Crystal; Symmetry; Case; Method; Result
Ba2Se3; P-1; (001) surface, 13.0 Å thick layer; GAM; theoretical band gap 1.8 eV
MnMgC2O6; R-3; Fe replacing Mn, 1 of 4 replaced; DSH; "theoretical gap between filled and empty levels 7.547 eV; net spin moment of the cell 19 μB; largest spin moment on one atom 4.697 μB"
Y6As3TeS2; C2/m; neutral As monovacancy (site 1 of 2), 36 atoms per supercell; r²SCAN; density of states within about 0.4 eV of the Fermi level 0.380 states/eV per atom
Mg3CdS4; P-43m; Te substituting for S, 1 in 16; DD-r²SCANH; "theoretical widest gap near the Fermi level 4.130 eV; theoretical gap between filled and empty levels 4.130 eV"